r²SCAN run on CaPtO3 in Cmcm, No. 63 finished: bulk modulus B = 170 GPa
r²SCAN run on Ho2Ta2C3 in C2/m, No. 12 finished: bulk modulus B = 167 GPa